CeNi2Al3 in P6/mmm by GGA-PBEsol -> longitudinal sound speed 6.15 km s⁻¹, vT 3.60 km s⁻¹, ΘD 473 K